Simulation summary

Within r²SCAN, antipolar HfO2 (orthorhombic, Pbca, No. 61) with site occupancies of 6.25% La (cation) and 3.12% H (anion) (unstressed, disorder represented by a single Hf30La2O62H2 quasirandom cell) (remark: not checked against measurements) is found to have a ΔE relative to the polar Pca2_1 phase of -8.7 meV per formula unit. Within r²SCAN+rVV10, ZrO2:Mg,Mo (3.12 and 3.12 cat%, respectively) in the monoclinic P21/c phase (unstressed, disorder represented by a single Zr30MgMoO64 quasirandom cell) (remark: not checked against measurements) is found to have a ΔE relative to the polar Pca2_1 phase of -32.6 meV per formula unit. HfO2:Sr,Ta (6.25 and 12.5 cat%, respectively) in the monoclinic P21/c phase (unstressed, disorder represented by a single Hf26Ta4Sr2O64 quasirandom cell) was studied in r²SCAN (remark: not checked against measurements), where its ΔE relative to the polar Pca2_1 phase equals -69.3 meV per formula unit. Within GGA-PBEsol, holmium-doped tetragonal HfO2 (space group P42/nmc) with Ho on 18.8% of its cation sites and compensating vacancies on 4.69% of its O sites (unstressed, disorder represented by a single Hf26Ho6O61 quasirandom cell) (remark: the same calculation in r2SCAN+rVV10 missed its lab check; the polar phase is strongly distorted; the tetragonal cell is distorted, and is tetragonal only on average; nearer to cubic than to tetragonal) is found to have a ΔE relative to the polar Pca2_1 phase of -47.4 meV per formula unit.